ordered Mg0.25Cd0.75Te(102) (#121), MgCd3Te4 termination above MgCd3Te4 by r²SCAN+rVV10 => surface energy 0.40 J/m2